Simulation summary

- MoO2Cl2 adsorbed on a bare CoSi2(111) slab with a Si-Co-Si surface trilayer, adsorbed without dissociation, 0.91/nm²: r2SCAN+rVV10 (remark: partly dissociated, with a bond stretched by over 18%) shortest bond from adsorbate Mo to surface Co 2.51 Å, shortest bond from adsorbate Mo to surface Si 2.53 Å, shortest bond from adsorbate Cl to surface Si 2.15 Å, shortest bond from adsorbate O to surface Co 1.98 Å, shortest bond from adsorbate O to surface Si 1.67 Å, largest change in Mo-Cl bond length on adsorption 0.534 Å
- Mo(C6H6)2 on clean Co(0001), adsorbed without dissociation, 1.19/nm²: r2SCAN+rVV10 (remark: partly dissociated, with a bond stretched by over 18%) shortest bond from adsorbate Mo to surface Co 2.53 Å, shortest bond from adsorbate C to surface Co 2.05 Å, largest change in Mo-C bond length on adsorption 1.022 Å, largest change in C-C bond length on adsorption 0.058 Å, largest change in C-H bond length on adsorption 0.043 Å